Calculated properties

formula; system; functional; remark; result
magnesium-doped HfO₂ in the polar Pca2_1 phase, Mg on 3.12% of cation sites with compensating V_O on 1.56% of O sites; (001) film at 0% biaxial strain, one quasi-random Hf31MgO63 cell, single domain, axis 1 the long one and 3 along the polarization as counted from fluorite; r2SCAN+rVV10; not checked against measurements; "elastic constant C44 92 GPa; elastic constant C55 90 GPa; elastic constant C66 130 GPa"
Y on the Hf sublattice at the 180° domain boundary on (010) in polar orthorhombic Hf₀.₅Zr₀.₅O₂ (Pca2_1, No. 29); with the tetragonal pattern kept and the polar layers in register, cations ordered in planes that alternate along c, charge -1, defect at (0, 0, 0) of the non-polar parent's cell, one defect per 53 Å² of wall; r2SCAN on r2SCAN+rVV10 geometries; "not checked against measurements; the wall is held partway through a step, so it depends on the defects' spacing; uncorrected for its images' field, which can attract the wall"; binding energy of the defect to the domain wall, positive for attraction 0.056 eV
V adatom on porous free-standing graphene lacking one six-atom ring, with 6 in-plane O atoms taking the place of the rim atoms; at its deepest site; r2SCAN+rVV10; -; "perpendicular distance from the mid-plane of the sheet 0.26 Å; electrons lost by V according to Bader charge analysis 1.68 e; Hirshfeld spin population of V, N↑ − N↓ 1.12 Bohr magnetons; net spin moment 1 Bohr magnetons; distance of closest approach between V and O atoms 1.80 Å; distance of closest approach between V and C atoms 1.91 Å"
lone Pt ad-atom on Ag(111); -; transition-state theory on RPBE with r2SCAN+rVV10's prefactor; "the same calculation in r2SCAN+rVV10 missed its lab check on barriers; only a scale, as the barrier is under 3 kT"; "Γ_hop per path in the easiest direction at 25 °C 3.4e+11 s⁻¹; Γ_hop per path in the easiest direction at 100 °C 4.7e+11 s⁻¹; Γ_hop per path in the easiest direction at 250 °C 7e+11 s⁻¹; Γ_hop per path in the easiest direction at 400 °C 8.7e+11 s⁻¹"
the reaction Ta(N(CH3)2)(NH2)* → Ta(N(CH3)2)* + NH2* on N-terminated ε-TaN(10-11); -; r2SCAN+rVV10//rev-vdW-DF2; the same calculation in rev-vdW-DF2 missed its lab check; Ea from the adsorbed reactant 0.89 eV
gas-phase dissociative ionization e⁻ + AsH2Et → AsH2⁺ + C2H5 + 2 e⁻; -; CCSD(T)//ωB97X-D3(BJ); not checked against measurements; thermochemical threshold at 0 K 11.89 eV
regular Al-O bond near the interface of Al2O3 on Ga-terminated GaAs(001); 1.2 Å into the amorphous Al2O3 from interface 1, the upper cation-terminated (001) face of GaAs against Al2O3, total charge 0, reaction: Al-O + H2O → Al-OH + H-O; HSE06; "one path at one site in one model; not checked against measurements"; "IS energy referenced to the separated reactants, neutral site and gas-phase H₂O -0.31 eV; TS energy referenced to the separated reactants, neutral site and gas-phase H₂O 0.69 eV; ΔEFS vs. neutral site + H₂O(g) 0.59 eV"
reduced-density amorphous InGaZnO₄ (ρ = 5.24 g cm⁻³); "In atom (neighbours O at 2.03, 2.09, 2.14, 2.19 and 2.34 Å; H at 2.29 Å; nearest metal Ga at 2.99 Å; 2.29 Å from the defect) at interstitial H (charge 0; as H on metal; nearest metals In at 2.3 Å, Ga at 3.1 Å, In at 3.1 Å, Zn at 3.2 Å and In at 3.2 Å)"; HSE06 on r2SCAN geometries; "a learned potential made the glass; this method's Ga and In couplings were 30 to 70% too small in two measured radicals; the isotropic part lacks core polarization; this form is never the stable one in HSE06"; "¹¹⁵In isotropic hyperfine coupling constant -237 MHz; ¹¹⁵In HFCC (smallest-magnitude principal component) -212 MHz; ¹¹⁵In hyperfine interaction along the principal axis of second-strongest coupling -248 MHz; strongest principal hyperfine coupling to the indium-115 nucleus -249 MHz"